DFT-PBEsol run on (001) B1 ZnO surface, 6.4 Å thick film finished: surface energy σ = 0.76 J/m2
PBEsol+D3(BJ) run on HgZn3S4 (Cm), (010) surface, 9.8 Å film (remark: doubtful: it includes the strain energy of another functional's geometry) finished: surface energy σ = 0.68 J/m2
DFT-PBE run on Al2In2GaP5 (Pm) finished: heat of formation = -0.42 eV atom⁻¹
DFT-PBE run on (112̄0) WC-type MoC surface, 7.3 Å thick film finished: mean nearest-neighbour distance = 2.115 Å, slab thickness between the outermost nuclei = 5.641 Å, min. internuclear distance = 2.028 Å